DFT results

According to DFT-r2SCAN, rhodium zinc germanide (Rh₂ZnGe) (P4/mmm, #123) has an electronic DOS in a window of about ±0.2 eV centered on the Fermi energy of 0.363 states/eV per atom and an average band velocity magnitude at EF of 4.738 10⁵ m/s. According to DFT-PBEsol, TiTaAl₂ intermetallic (Cmmm, #65) has an electronic DOS in a window of about ±0.2 eV centered on the Fermi energy of 0.648 states/eV per atom, an average band velocity magnitude at EF of 4.123 10⁵ m/s, a Hill shear modulus of 71.16 GPa, a modulus of elasticity (Hill average) of 183.4 GPa, a Poisson's ratio from the Hill-averaged bulk and shear moduli of 0.288 and a longitudinal sound speed in the polycrystalline material of 5.719 km/s. According to DFT-HSE06, TaHfRu₆ intermetallic (P4/mmm, #123) has an electronic DOS in a window of about ±0.2 eV centered on the Fermi energy of 0.937 states/eV per atom. At the LAK level, La2Au3Si (Pmm2) shows an electronic DOS in a window of about ±0.2 eV centered on the Fermi energy of 0.566 states/eV per atom. According to DFT-PBEsol, TiAl3-type Ga₃Nb ([001] axis strained by +1.6%, remaining dimensions unchanged) has an electronic DOS in a window of about ±0.2 eV centered on the Fermi energy of 0.169 states/eV per atom, an average band velocity magnitude at EF of 3.481 10⁵ m/s, an in-plane Drude plasma frequency of 2.241 eV, an orientation-averaged ρλ product of 44.94 10⁻¹⁶ Ω m², a resistivity–mean free path product in the basal plane of 51.04 10⁻¹⁶ Ω m² and a ρ0 × λ (∥ c) of 36.26 10⁻¹⁶ Ω m². At the OFR2 level, lanthanum rhodium germanide (La₂Rh₃Ge) (R3̄m, #166) (cell parameters taken from Y₂Rh₃Ge) shows an electronic DOS in a window of about ±0.2 eV centered on the Fermi energy of 0.488 states/eV per atom. According to DFT-r2SCAN, GeSn5C2 (P3m1) has an electronic DOS in a window of about ±0.2 eV centered on the Fermi energy of 0.344 states/eV per atom. At the BLYP level, strontium platinum arsenide (SrPtAs) (P6̄m2, #187) shows an electronic DOS in a window of about ±0.2 eV centered on the Fermi energy of 0.493 states/eV per atom and an average band velocity magnitude at EF of 5.893 10⁵ m/s.